Calculated properties

| crystal | symmetry | theory | DOS at EF [per eV per atom] |
|---|---|---|---|
| AlGe₃La₄ | Pmm2 | r2SCAN | 0.53 |
| Cm₂TeI₂ | R3̄m | r2SCAN+rVV10 | 0.38 |
| Cu₄ScSi₂ | R3̄m | r2SCAN | 0.38 |
| Ag₄YZn | C2/m | r2SCAN | 0.37 |
| GeIrZr | Pnma | r2SCAN | 0.58 |
| Ag₂AuMn | I4̄m2 | r2SCAN | 0.33 |
| CaIn₂Mg | Fm3̄m | r2SCAN | 0.28 |
| IrPdSn₄ | P4/mmm | r2SCAN | 0.31 |
| Ca₆Cu₂Rh | P2₁/c | r2SCAN | 0.57 |
| CsPtSn₂ | Cmcm | r2SCAN | 0.43 |
| InMn₅Rh₆ | Immm | r2SCAN | 0.59 |
| Ag₃AlCa₂ | Fmmm | r2SCAN | 0.65 |